## Si: the Si(001) surface with 1 F, 1 Si and 1 H added, structure 4b74e0
r²SCAN results
E_rel (start = 0): -0.92 eV